crystal & space group & system & functional & result \\
\hline
Co1 Ni3 Pt2 Si6 & P4mm & - & r2SCAN meta-GGA & lattice parameter along the a axis 3.246 Å; c-axis lattice parameter 14.23 Å; density 8.785 g/cm^3; mean nearest-neighbour distance 2.321 Å; minimum first-shell distance around Co 2.221 Å; maximum distance from Co to its first-shell neighbors 2.445 Å \\
Al5 Ru3 Ti1 & Imm2 & P = 5 GPa & DFT-LDA & DOS within ~0.2 eV of E$_{F}$ 0.430 states/eV per atom \\
C$_{5}$H$_{8}$BrIN$_{2}$OSe & P-1 & - & HSE06+D3(BJ) & enthalpy of formation -0.30 eV/atom \\
Ti4CrN5 & R-3m & - & PET-OMat-S (machine-learned potential) & atomic volume 9.4 Å³ per atom \\